formula & case & theory & remark & result \\
\hline
cluster of 3 Fe atoms on Ru(0001) precovered with 0.25 ML of O at hcp sites in a (2×2) pattern & most stable structure found, including reactions with the surface & r2SCAN+rVV10 & this method missed its lab check; it reacts with the surface, and a lower structure may well be missing; the slab's magnetism may be an artefact & energy gain per atom on clustering of isolated adatoms (positive if clustering is favourable) 0.95 eV; formation energy per atom with respect to bulk metal 0.25 eV; per-atom atomization energy of the supported cluster, to free atoms and the bare surface 4.64 eV \\
a 5-atom Pd cluster on θ-TaN(0001), with a full layer of NH in the places of the next N & lowest form found, unreacted with the surface & PBEsol & the same calculation in r2SCAN+rVV10 missed its lab check; an idealized termination & energy gain per atom on clustering of isolated adatoms (positive if clustering is favourable) 1.18 eV; binding energy of one atom to the rest of the adsorbed cluster, relative to an isolated adatom (positive if bound) 1.68 eV; formation energy per atom with respect to bulk metal 1.95 eV; per-atom atomization energy of the supported cluster, to free atoms and the bare surface 2.49 eV \\
supported 3-atom Pd cluster on hydroxylated m-HfO$_{2}$($\bar{1}$11) bearing 2.3 terminal and 2.3 bridging OH groups per square nanometre & lowest-energy geometry found, no chemical reaction with the support & PBEsol & the same calculation in r2SCAN+rVV10 missed its lab check & energy gain per atom on clustering of isolated adatoms (positive if clustering is favourable) -0.21 eV; binding energy of one atom to the rest of the adsorbed cluster, relative to an isolated adatom (positive if bound) -0.25 eV; formation energy per atom with respect to bulk metal 1.98 eV; per-atom atomization energy of the supported cluster, to free atoms and the bare surface 2.47 eV \\
Sn_5 on clean β-Si$_{3}$N$_{4}$(0001) & lowest-energy geometry found, no chemical reaction with the support & r2SCAN+rVV10 & this method missed its lab check; the surface is metastable, as it has a lower form & energy gain per atom on clustering of isolated adatoms (positive if clustering is favourable) 0.42 eV; binding energy of one atom to the rest of the adsorbed cluster, relative to an isolated adatom (positive if bound) 0.53 eV; per-atom atomization energy of the supported cluster, to free atoms and the bare surface 4.43 eV; fragmentation energy into adsorbed clusters of 3 and 2 atoms 0.38 eV \\
supported Zn_2 cluster on hydroxylated α-Al$_{2}$O$_{3}$(0001) at a bridging-OH density of 15.3 nm⁻² & lowest-energy geometry found, no chemical reaction with the support & r2SCAN+rVV10 & this method missed its lab check & energy gain per atom on clustering of isolated adatoms (positive if clustering is favourable) 0.01 eV; binding energy of one atom to the rest of the adsorbed cluster, relative to an isolated adatom (positive if bound) 0.02 eV; formation energy per atom with respect to bulk metal 1.40 eV; per-atom atomization energy of the supported cluster, to free atoms and the bare surface 0.28 eV \\
2-atom Ru cluster on the clean buckled-dimer Si(100)-p(2×2) surface & most stable structure found, including reactions with the surface & HSE06+D3(BJ)//r2SCAN+rVV10 & the same calculation in r2SCAN+rVV10 missed its lab check; an atom lies within the surface; the lowest form lies wholly beneath the top layer; it reacts with the surface, and a lower structure may well be missing & energy gain per atom on clustering of isolated adatoms (positive if clustering is favourable) -0.53 eV; per-atom atomization energy of the supported cluster, to free atoms and the bare surface 6.05 eV \\
Pd 2-atom cluster supported on TiN(111) with a complete O layer occupying the next layer of N sites & lowest-energy geometry found, no chemical reaction with the support & PBEsol & the same calculation in r2SCAN+rVV10 missed its lab check; an idealized termination & energy gain per atom on clustering of isolated adatoms (positive if clustering is favourable) 0.14 eV; binding energy of one atom to the rest of the adsorbed cluster, relative to an isolated adatom (positive if bound) 0.28 eV; formation energy per atom with respect to bulk metal 2.53 eV; per-atom atomization energy of the supported cluster, to free atoms and the bare surface 1.91 eV \\
Fe6 cluster adsorbed on clean GaAs(110) & lowest-energy geometry found, no chemical reaction with the support & rev-vdW-DF2 & the same calculation in r2SCAN+rVV10 missed its lab check; a larger cell may hold a lower, longer shape; rests on an intact structure that is metastable against reacting with the surface & energy gain per atom on clustering of isolated adatoms (positive if clustering is favourable) 0.66 eV; binding energy of one atom to the rest of the adsorbed cluster, relative to an isolated adatom (positive if bound) 1.03 eV; formation energy per atom with respect to bulk metal 1.47 eV; per-atom atomization energy of the supported cluster, to free atoms and the bare surface 3.56 eV; fragmentation energy into adsorbed clusters of 3 and 3 atoms 1.18 eV \\
indium cluster (n = 5) on a monolayer MoTe$_{2}$ support & lowest-energy geometry found, no chemical reaction with the support & r2SCAN+rVV10 & this method missed its lab check & energy gain per atom on clustering of isolated adatoms (positive if clustering is favourable) 0.49 eV; binding energy of one atom to the rest of the adsorbed cluster, relative to an isolated adatom (positive if bound) 0.56 eV; per-atom atomization energy of the supported cluster, to free atoms and the bare surface 1.80 eV; fragmentation energy into adsorbed clusters of 3 and 2 atoms 1.50 eV \\
platinum cluster (n = 4) on a monolayer MoSe$_{2}$ support & lowest-energy geometry found, no chemical reaction with the support & PBEsol & the same calculation in r2SCAN+rVV10 missed its lab check & energy gain per atom on clustering of isolated adatoms (positive if clustering is favourable) 0.73 eV; binding energy of one atom to the rest of the adsorbed cluster, relative to an isolated adatom (positive if bound) 1.47 eV; formation energy per atom with respect to bulk metal 2.25 eV; fragmentation energy into adsorbed clusters of 2 and 2 atoms 2.76 eV \\
3-atom iron cluster adsorbed on the α-cristobalite SiO$_{2}$(101) surface bearing 2.4 trimethylsiloxy and 2.4 OH groups per nm² & lowest-energy geometry found, no chemical reaction with the support & PBEsol & the same calculation in r2SCAN+rVV10 missed its lab check; may include a change of the surface itself; an atom lies within the surface; rests on an intact structure that is metastable against reacting with the surface & energy gain per atom on clustering of isolated adatoms (positive if clustering is favourable) 1.88 eV; binding energy of one atom to the rest of the adsorbed cluster, relative to an isolated adatom (positive if bound) 3.00 eV; formation energy per atom with respect to bulk metal 3.12 eV; per-atom atomization energy of the supported cluster, to free atoms and the bare surface 2.54 eV \\
Ag(111)-supported Sn5 cluster & lowest-energy geometry found, no chemical reaction with the support & PBEsol & the same calculation in r2SCAN+rVV10 missed its lab check & energy gain per atom on clustering of isolated adatoms (positive if clustering is favourable) 0.61 eV; binding energy of one atom to the rest of the adsorbed cluster, relative to an isolated adatom (positive if bound) 0.72 eV; fragmentation energy into adsorbed clusters of 3 and 2 atoms 0.84 eV \\